## Rh2NiInB (space group P2/m), Se substituting for B, 1 in 6
PBEsol results
substitution energy E_sub: 2.56 eV